Computed values

| crystal | functional | normal stiffness [GPa/nm] | in-plane interlayer spring constant per unit area (k∥) [GPa/nm] | vertical distance between the layers' facing surface atoms [Å] |
|---|---|---|---|---|
| two-layer NbRhTe4 | r2SCAN+rVV10 | 55.7 | 20.2 | 2.711 |